First-principles data

Crystal & Space group & Functional & Nearest neighbours (Np–S) [Å] & Nearest neighbours (Pb–S) [Å] & Nearest neighbours (Cs–S) [Å] \\
\hline
Cs2 Np1 Pb2 S6 & C2/m & r2SCAN+rVV10 & 2.55 & 2.91 & 3.46 \\